Calculated properties

Zr3As (No. 86) | DFT (PBEsol) | ħΩ_p 1.6 eV | root-mean-square Fermi velocity 0.15 ×10⁶ m/s | spin-summed density of states at the Fermi energy 0.91 per eV per atom | total e–ph coupling constant 0.48 | electron-phonon coupling parameter for transport 0.48 | phonon energy ħω where cumulative λtr(ω) reaches λtr/2 16 meV
LaOs2Si2 (No. 139) | r2SCAN meta-GGA | ħΩ_p 4.2 eV | root-mean-square Fermi velocity 0.55 ×10⁶ m/s | spin-summed density of states at the Fermi energy 0.40 per eV per atom | total e–ph coupling constant 0.26 | electron-phonon coupling parameter for transport 0.29 | phonon energy ħω where cumulative λtr(ω) reaches λtr/2 14 meV